Simulation summary

SnPtO<sub>4</sub> (Pmma), non-spin-polarized; r²SCAN+rVV10; E<sub>form</sub> -1.3 eV/atom
CoSbF<sub>6</sub> (P-1); r²SCAN+U+rVV10; E<sub>form</sub> -2.3 eV/atom
Ni<sub>5</sub>Ca<sub>6</sub>LiN<sub>6</sub> (P2/m); PBEsol; E<sub>form</sub> -0.7 eV/atom
titanium(III) oxide (Immm); r²SCAN+U; E<sub>form</sub> -3.1 eV/atom [experiment: Ti2O3 (R-3c): formation enthalpy = -1518 kJ/mol (298 K)]
AgInO<sub>5</sub>As (Pnma), non-spin-polarized; r²SCAN+rVV10; E<sub>form</sub> -1.2 eV/atom
RuHfCu<sub>2</sub>S<sub>5</sub> (I-4); r²SCAN+rVV10; E<sub>form</sub> -0.9 eV/atom
ScPmSiO<sub>5</sub> (P-1); r²SCAN+rVV10; E<sub>form</sub> -3.6 eV/atom
Co<sub>3</sub>NiTe<sub>8</sub> (P-3m1); r2SCAN; E<sub>form</sub> -0.2 eV/atom
cobalt diselenide (Pnma), non-spin-polarized; r2SCAN; E<sub>form</sub> -0.3 eV/atom [experiment: CoSe2 (Pa-3): formation enthalpy = -105.5 kJ/mol (298.15 K, selected mean of calorimetric and electrochemical cell values)]
Nb<sub>2</sub>ScZnN<sub>5</sub> (P3m1); r2SCAN; E<sub>form</sub> -1.0 eV/atom
Y3NiHfN5 (P-1); r2SCAN; E<sub>form</sub> -1.6 eV/atom
AuPdGd<sub>2</sub>Se<sub>5</sub> (P-4m2); r²SCAN+rVV10; E<sub>form</sub> -1.2 eV/atom
AlTaO4 (Cm), no spin; r2SCAN; E<sub>form</sub> -3.0 eV/atom
Al<sub>2</sub>Ag<sub>3</sub>La<sub>3</sub> (Cmcm); r2SCAN; E<sub>form</sub> -0.4 eV/atom
Fe<sub>6</sub>H (P4/mmm); r2SCAN; E<sub>form</sub> 0.0 eV/atom
Au<sub>3</sub>LaC<sub>3</sub> (P-3m1); r2SCAN; E<sub>form</sub> -0.4 eV/atom